[optB88-vdW] NiTiHf₂Si₄ (#6), +3.6% shear strain between [100] and [010]: DOS near EF (about ±0.2 eV) = 0.567 states/eV per atom
[GFN1-xTB (tight binding)] Mo₂WNbSe₈ (#25), +1.6% biaxial strain in the (010) plane, other dimensions held: DOS near EF (about ±0.4 eV) = 0.312 states/eV per atom, elastic strain energy = 4.788 meV atom⁻¹, direction-averaged in-plane stress σip (positive for tension) = 2.399 GPa
[PBE] ditantalum pentoxide (Ta₂O₅) (#65), +3% uniaxial strain along [100], other dimensions held: orientationally averaged effective hole mass (harmonic average) = 2.312 m0, elastic strain energy = 12.89 meV atom⁻¹, uniaxial stress (tension positive) = 9.776 GPa
[LDA] Cr₃Ge (#221): DOS near EF (about ±0.2 eV) = 1.447 states/eV per atom